WSTe, sheet, +1% biaxial strain in its plane; PBE0@PBE (remark: doubtful); ionization potential (IP) 4.83 eV
CdCl2, atomically thin sheet, +2% uniaxial strain in its plane, at right angles to a shortest lattice vector; PBEsol; ionization potential (IP) 7.89 eV
SnSSe, atomically thin sheet; PBEsol (remark: doubtful); ionization potential (IP) 5.88 eV
InGa5Te6, atomically thin sheet, -2.4% biaxial strain in its plane; LDA; ionization potential (IP) 4.87 eV
InGaSe2, sheet, +1% uniaxial strain along a shortest lattice vector; HSE06@PBE (remark: doubtful); ionization potential (IP) 6.47 eV
Y2OSe2, atomically thin sheet, on the lattice of Bi2OSe2; PBE; ionization potential (IP) 4.76 eV
GaN, atomically thin sheet; r²SCAN+D4; ionization potential (IP) 5.52 eV
TeI, atomically thin sheet, -0.75% biaxial strain in its plane; r2SCAN; ionization potential (IP) 5.58 eV
Zn2PBr, sheet, +1.5% uniaxial strain along a shortest lattice vector, other dimensions held; HSE06@PBE (remark: doubtful); ionization potential (IP) 4.86 eV
Ga4TeSeS2, atomically thin sheet; r2SCAN (remark: doubtful); ionization potential (IP) 5.80 eV
WMoSe4, sheet; PBEsol; ionization potential (IP) 5.25 eV
SbNbC2, sheet, +1.2% uniaxial strain in its plane, at right angles to a shortest lattice vector; PBE+SOC (remark: doubtful); ionization potential (IP) 5.75 eV
BiSbSTe2, atomically thin sheet; HSEsol (remark: doubtful); ionization potential (IP) 6.32 eV
SnSe, atomically thin sheet; PBEsol; ionization potential (IP) 4.19 eV
Ga2TeSe, sheet; r2SCAN (remark: doubtful); ionization potential (IP) 5.39 eV
HfSSe, atomically thin sheet; PBEsol; ionization potential (IP) 5.85 eV